Computed values

Task: estimate the DFT (r2SCAN) result for Sr2In5Sn [I4mm].
Answer: states at the Fermi level per eV per atom of its element (Sr 4d) 0.39, states at the Fermi level per eV per atom of its element (In 5s) 0.046, states at the Fermi level per eV per atom of its element (In 5p) 0.30, states at the Fermi level per eV per atom of its element (Sn 5s) 0.020 and states at the Fermi level per eV per atom of its element (Sn 5p) 0.16

Task: estimate the DFT (r2SCAN) result for cubic MnCoNiZn [F4̄3m].
Answer: formation energy -0.15 eV per atom

Task: estimate the DFT (r2SCAN) result for monoclinic Y₇PS₅ [C2/m].
Answer: field gradient Vzz (P) 3.50 ×10²¹ V/m² and field gradient's asymmetry (P) 0.57

Task: estimate the DFT (r2SCAN) result for tetragonal Nd₂Rh₂In [P4/mbm].
Answer: wavelength (dip in reflectance) 440 nm and reflectance (dip in reflectance) 52 %

Task: estimate the DFT (r2SCAN) result for TiCoIrPt [Pmmm].
Answer: interband ε2 (0.5 eV) 40, interband ε2 (0.75 eV) 33, interband ε2 (1 eV) 39, interband ε2 (1.25 eV) 32, interband ε2 (1.5 eV) 28 and interband ε2 (2 eV) 37

Q: What does DFT (r2SCAN) give for KBi(NO3)Cl3 [P21/c]?
A: The quadrupole coupling size (Bi) is 207 MHz, the highest NQR line (Bi) is 33.8 MHz, the field gradient Vzz (N) is -0.26 ×10²¹ V/m², the field gradient's asymmetry (N) is 0.79, the quadrupole coupling size (N) is 0.128 MHz and the highest NQR line (N) is 0.121 MHz.

Task: estimate the DFT (r2SCAN) result for trigonal Ti₈Sn₂C₃N₃ [P3̄m1].
Answer: states at the Fermi level per eV per atom of its element (Ti 3d) 0.58, states at the Fermi level per eV per atom of its element (Sn 5s) 0.026, states at the Fermi level per eV per atom of its element (Sn 5p) 0.14, states at the Fermi level per eV per atom of its element (C 2p) 0.048 and states at the Fermi level per eV per atom of its element (N 2p) 0.085

Q: What does DFT (r2SCAN) give for Pd3CuZn12 [P4/mmm]?
A: The electrons per atom (filled shells, Pd 4d) is 9.6, the band centre from the Fermi level (filled shells, Pd 4d) is -3.60 eV, the electrons per atom (filled shells, Cu 3d) is 9.8, the band centre from the Fermi level (filled shells, Cu 3d) is -3.50 eV, the electrons per atom (filled shells, Zn 3d) is 10 and the band centre from the Fermi level (filled shells, Zn 3d) is -7.84 eV.